First-principles data

HSE06 predicts that monoclinic Rb₂CaZn₂Se₂S₂ (space group Cm) has a θD from the mean sound velocity of 227.2 K.